DFT results

Compound & Symmetry & Case & Functional & Result \\
\hline
Sr$_4$STe$_2$Se & Cmmm & - & DFT-r2SCAN & volume 33.7 Å³/atom \\
La$_2$IrRh$_3$Ga$_4$ & P$\bar{4}$m2 & - & DFT-PBEsol & density of states within about 0.4 eV of the Fermi level 0.501 states/eV per atom \\
NiZrGeAs & P4/nmm & (100) facet, film 7.4 angstroms in thickness & DFT-r2SCAN & work function 4.50 eV \\
NbW$_3$ & Immm & - & OFR2 & volume 16.1 Å³/atom \\